Simulation summary

formula & space group & functional & remark & effective mass of electrons [m_e] \\
\hline
Al1 Cu1 O6 Si2 & R32 & OFR2 & - & 0.35 \\
Mg1 O6 Sb2 & C2/m & HSE06 & - & 0.33 \\
Be2 Mg3 Se5 & R3m & LAK & - & 0.40 \\
Ge1 Mg2 O4 & P-3m1 & PBEsol & - & 0.37 \\
Ba1 Bi1 O6 Ta1 & P312 & PBEsol+U & - & 0.47 \\
Cd3Zn2S4Te & Imm2 & optPBE-vdW & doubtful: the gap is so narrow that the bands may be inverted & 0.09 \\
Ge1 Mg2 O8 Sn2 & C2 & r²SCAN+D3(BJ)-ATM & - & 0.32 \\
K1 Li2 S4 Sb1 & I-42m & r²SCAN+D4 & - & 0.71 \\